SrGeSb2O8 (#12) | GGA-PBEsol | mean electron effective mass: 0.35 electron masses
C5H10N2Te2 (C2/c) | LDA | mean electron effective mass: 2.12 electron masses
KGaSe2 (#122) | LDA | mean electron effective mass: 0.24 electron masses
CH4N2S (thiocarbamide) (#113) | r2SCAN+D3(BJ) | mean electron effective mass: 1.76 electron masses